Crystal	Case	Functional	Remark	E_HOMO − E_vac of the slab before the reaction step [eV]	Lowest unoccupied eigenvalue of the slab prior to the step (E_vac = 0) [eV]
pristine α-quartz SiO2(0001) reconstructed to close the surface with siloxane bridges	reaction NH3 → NH2* + H* (dissociative adsorption), 1.44 nm² supercell	r2SCAN+rVV10	one edge is a state of the slab's back	-8.78	-2.26